Calculated properties

r2SCAN meta-GGA predicts that lead replacing arsenic (PbAs) (5-fold site) in LaAs5 [P2_1/m] (1-in-30 replacement) has a substitution energy of 0.65 eV.